Simulation summary

Crystal	System	Theory	Remark	Adsorption energy before reaction (negative if bound) [eV]	Reaction energy (from the separated reactants to the separated products) [eV]	Reaction energy (from the separated reactants to the separated products, at the best site found) [eV]	Reaction energy (from the separated reactants to the adsorbed products, before desorption) [eV]	Desorption energy of the gaseous product [eV]
alpha-cristobalite SiO$_2$ (101) surface, single silanol coverage 4.9 /nm²	reaction O-VOCl2* + NH3 → O-VOCl(NH2)* + HCl (co-reactant's ligand exchange; following O-H* + VOCl3 → O-VOCl2* + HCl; the grafted V is bonded to one O of the surface), periodic surface cell, 1.63 nm²	HSE06-D3(BJ)//r2SCAN+rVV10	not checked against measurements	-0.88	0.50	0.35	-0.01	0.51